Calculated properties

Calculations on TiRh3Al2 in No. 123 with r2SCAN yield an interband ε2 at 3 eV of 19 and an interband ε2 at 5 eV of 9.1.